[MS2] zinc-blende BeSe (F-43m), uniaxial [110] strain of +2%: V/N = 17.2 Å3/atom